When the ligand transfer O* + SF4 → O-SF3* + F*, which hands F to a top Mg atom (originally bonded to 5 O) on bare MgO(100) (1.41 nm² cell) is calculated with r2SCAN+rVV10, the qTS(Mg) of the reacting atom (Bader) is 1.75 e, the qTS(O) of the reacting atom (Bader) is -1.44 e, the qTS(S) of the reacting atom (Bader) is 2.42 e and the qTS(F) of the reacting atom (Bader) is -0.86 e.